Computed values

Ca₅ZnO₆ (space group C2/m, no. 12) was studied in a search for surface states (r2SCAN) (remark: may differ on a face or cut of like energy), where its calculated in-gap extent of unoccupied surface states below the bulk CBM equals 0.66 eV, its calculated extent of occupied surface states into the band gap equals 0.16 eV and its calculated combined extension of occupied and unoccupied surface states into the gap equals 0.82 eV.
orthorhombic AgTaO3 (space group Cmcm) was studied in a search for surface states (r2SCAN) (remark: may differ on a face or cut of like energy), where its calculated in-gap extent of unoccupied surface states below the bulk CBM equals 0.00 eV, its calculated extent of occupied surface states into the band gap equals 0.35 eV and its calculated combined extension of occupied and unoccupied surface states into the gap equals 0.35 eV.
Sc₂TeSe₂ (space group Immm, no. 71) was studied in a search for surface states (r2SCAN) (remark: may differ on a face or cut of like energy), where its calculated in-gap extent of unoccupied surface states below the bulk CBM equals 0.00 eV, its calculated extent of occupied surface states into the band gap equals 0.00 eV and its calculated combined extension of occupied and unoccupied surface states into the gap equals 0.00 eV.
Within a search for surface states (r2SCAN), LaTiO2N (space group I212121) (remark: may differ on a face or cut of like energy) is found to have a calculated in-gap extent of unoccupied surface states below the bulk CBM of 0.00 eV, a calculated extent of occupied surface states into the band gap of 0.05 eV and a calculated combined extension of occupied and unoccupied surface states into the gap of 0.05 eV.